Crystal & System & Method & E$_{vac}$ − E$_{VBM}$ [eV] \\
\hline
WMoSe4 & sheet & DFT (PBE) & 4.98 \\